The (100) surface of Tl2ZnSiTe4 (I-42m) (12.5 Å film) was studied in r2SCAN+SOC (remark: doubtful: it includes the strain energy of another functional's geometry), where its specific surface energy equals 0.18 J m-2.
Within DFT (PBEsol), Sc3Ir2Cu (Cmmm) is found to have a density of states within about 0.2 eV of the Fermi energy of 0.528 states/eV per atom, a Voigt–Reuss–Hill shear modulus of 61.59 GPa, a Young's modulus (Voigt–Reuss–Hill average) of 162.4 GPa, a polycrystalline Poisson's ratio ν (Hill average) of 0.318, a longitudinal sound velocity vl (polycrystalline) of 4.837 km/s and a transverse elastic wave velocity in the polycrystal of 2.497 km/s.
weissbergite (TlSbS2) (P-1) was studied in HSE06 hybrid DFT, where its theoretical energy gap equals 2.18 eV. When TlSbS2 (P-1) is measured, the band gap is 1.56 eV (300 K, indirect, reflectivity).
An As dopant on a Te site (site 3 of 3) in Ag2SnTe3 (Cc) (1 in 18) was studied in r2SCAN+SOC (remark: doubtful: it includes the strain energy of another functional's geometry), where its substitution energy equals 0.93 eV.
Ca2ScCu9 (C2/m) was studied in r2SCAN+D3(BJ)-ATM, where its enthalpy of formation equals -0.11 eV per atom.
The (010) facet of Au3O4 (P2_1/c) (13.6 Å film) was studied in r2SCAN meta-GGA, where its E_vac − EF equals 6.65 eV.
A (111) slab of SrTl3 (about 8 Å thick, with Ba for the outermost Sr) was studied in PBEsol+SOC (remark: doubtful: the k-mesh, or the interpolation on it, may be too coarse), where its density of states within about 0.2 eV of the Fermi energy equals 0.693 states/eV per atom.
Within AM05, a Si dopant on a Ga site in MAX-phase Mo2GaC (1 in 8) (remark: doubtful: it includes the strain energy of another functional's geometry) is found to have a substitution energy of -0.10 eV.
The (001) surface of TiTa2Nb6 (C2/m) (10.0 Å film) was studied in DFT (PBEsol), where its specific surface energy equals 2.78 J m-2.
A Sb dopant on a Ta site in B1 TaC (1 in 27) was studied in HSE06 hybrid DFT, where its density of states within about 0.4 eV of the Fermi energy equals 0.214 states/eV per atom.
Within r2SCAN+D3(BJ)-ATM, the (100) facet of NbRh2Zn (I4/mmm) (4.0 Å film) is found to have a theoretical energy gap of 0.00 eV.
Within HSE06 hybrid DFT, the (11-20) facet of BaPdO3 (P6_3mc) (8.5 Å film) is found to have an electron affinity (EA) of 3.28 eV.